First-principles data

Formula, Space group, System, Theory, Volume [Å³/atom]
Cd2Hg2ZnSe3S2, Cm, -1% biaxial strain in the (100) plane, PET-OMat-S (machine-learned potential), 27.0